At the HSE06@PBE level, rock-salt barium monotelluride (space group Fm-3m) shows a calculated lowest direct bandgap of 2.718 eV.
At the SevenNet-0 (machine-learned potential) level, cerium(IV) germanate (space group I41/a) (remark: without LO-TO splitting) shows a highest phonon wavenumber at q = 0 (without LO–TO splitting) of 686 cm⁻¹.
At the DFT-LDA level, Ti4HfCN4 (space group R3m) (-0.75% biaxial strain in the (0001) plane) shows an average DOS within approximately ±0.2 eV of the Fermi level of 0.348 states/eV per atom, a strain energy of 1.952 meV per atom and an avg. in-plane stress (+ = tension) of -4.276 GPa.
According to DFT (PBEsol), MoVS4 (space group P-6m2) (+1% biaxial strain in the (0001) plane) has an average DOS within approximately ±0.2 eV of the Fermi level of 0.358 states/eV per atom, an electron spin polarization in an energy window around E_F of -34.78 % and a highest spin magnetic moment among all atomic sites of 0.741 μ_B.
At the DFT (PBE) level, PdS2 (space group P-3m1) shows an average DOS within approximately ±0.2 eV of the Fermi level of 0.308 states/eV per atom and a mean magnitude of the group velocity on the Fermi surface of 4.200 10⁵ m/s.
According to DFT (PBE), Cu6In3Al2GaO12 (space group P-31m) (+2% biaxial strain in the (0001) plane) has a lattice constant a of 5.531 Å, a lattice constant c of 11.54 Å, a theoretical density of 5.659 g/cm³, an average distance from each atom to its closest neighbor of 1.922 Å, a shortest Al–neighbor distance in the first coordination shell of 2.030 Å and a longest Al bond length in the first coordination shell of 2.030 Å.
According to DFT (PBEsol), HfSn3O8 (space group P2) has a theoretical density of 7.644 g/cm³, an average distance from each atom to its closest neighbor of 2.037 Å, a lattice constant a of 4.808 Å, a b-axis lattice constant of 5.728 Å, a lattice constant c of 5.227 Å and a lattice angle β of the conventional cell of 90.76 °.
At the GW (G0W0@PBE) level, CaMg2Bi2 (space group P-3m1) shows a calculated lowest direct bandgap of 1.079 eV.